First-principles data

Compound & Space group & Case & Theory & Remark & Result \\
\hline
ScHfTaO6 & P42nm & +1.5% uniaxial strain along [100] & DFT-PBEsol & - & elastic strain energy 1.120 meV atom⁻¹; longitudinal stress in uniaxial tension (+) or compression (−) 2.026 GPa \\
Na2HgSiS2Se2 & C2 & - & DFT (r2SCAN) & - & average volume per atom 24 Å³ per atom \\
tetragonal Ta$_8$Pd intermetallic & I4/mmm & - & EAM (force field) & - & average volume per atom 18 Å³ per atom \\
trigonal In$_2$SiSTe$_2$ & P3m1 & - & DFT (LDA) & doubtful: it relaxed to a cell whose proportions differ from the given one's by over 8% & lowest Γ-point phonon frequency excluding acoustic modes (imaginary reported as negative) 54.92 1/cm \\